At the ωB97M-V/SMD//B3LYP-D4 with no outer waters level, [Co(C<sub>2</sub>O<sub>4</sub>)(OH)(H<sub>2</sub>O)<sub>3</sub>]⁻(aq) (octahedral, quartet, ligand bound by 2 carboxyl O; ligand, in any protonation state: oxalate) shows a Co–O(carboxy) WBI of 0.17, a Wiberg bond order of the Co–hydroxide bond of 0.33 and a Wiberg bond index (WBI) of the Co–water bond of 0.12.
According to ωB97M-V/SMD//B3LYP-D4 with no outer waters, aqueous [Co(C3H5NO2S)(H2O)3] (octahedral, quartet, ligand bound by 1 amine N, 1 carboxyl O and 1 thiol S; ligand, in any protonation state: L-cysteinate) has a Co–O(carboxy) WBI of 0.17, a Co–N(amine) Wiberg bond index of 0.19, a Wiberg bond order from Co to the ligand's thiol S of 0.40, a minimum Co–water Wiberg bond order of 0.12 and a largest Wiberg index between cobalt and any aqua ligand of 0.13.
At the ωB97M-V/SMD//B3LYP-D4 with no outer waters level, [Co(C<sub>2</sub>O<sub>4</sub>)(H<sub>2</sub>O)<sub>4</sub>]⁰(aq) (octahedral, quartet, ligand bound by 2 carboxyl O; ligand, in any protonation state: oxalate) shows a Co–O(carboxy) WBI of 0.19, a minimum Co–water Wiberg bond order of 0.14 and a largest Wiberg index between cobalt and any aqua ligand of 0.15.
According to ωB97M-V/SMD//B3LYP-D4 with no outer waters, [Co(C<sub>2</sub>H<sub>2</sub>O<sub>2</sub>S)(H<sub>2</sub>O)<sub>4</sub>]⁰(aq) (octahedral, quartet, ligand bound by 1 carboxyl O and 1 thiol S; ligand, in any protonation state: thioglycolate) has a Co–O(carboxy) WBI of 0.19, a Wiberg bond order from Co to the ligand's thiol S of 0.43, a minimum Co–water Wiberg bond order of 0.12 and a largest Wiberg index between cobalt and any aqua ligand of 0.13.
According to ωB97M-V/SMD//B3LYP-D4 with no outer waters, [Co(C<sub>2</sub>H<sub>3</sub>O<sub>2</sub>)(OH)(H<sub>2</sub>O)<sub>4</sub>]⁰(aq) (octahedral, quartet, ligand bound by 1 carboxyl O; ligand, in any protonation state: acetate) has a Co–O(carboxy) WBI of 0.18, a Wiberg bond order of the Co–hydroxide bond of 0.33, a minimum Co–water Wiberg bond order of 0.12 and a largest Wiberg index between cobalt and any aqua ligand of 0.14.